DFT results

Calculations on the gas-phase silylation Cu(P(CH3)3)(acac) + Si2H6 → Cu(P(CH3)3)(SiH3) + SiH3OC(CH3)(CHC(CH3)(O)) (acac: acetylacetonate) with ωB97M-V//ωB97X-D3(BJ) (remark: not checked against measurements) yield an enthalpy change from reactants to products at 298 K of 35.8 kJ/mol, a ΔG of reaction at 100 °C and 1 bar of 31.3 kJ/mol, a ΔG of reaction at 200 °C and 1 bar of 30.4 kJ/mol, a ΔG of reaction at 300 °C and 1 bar of 29.6 kJ/mol and a ΔG of reaction at 400 °C and 1 bar of 28.9 kJ/mol.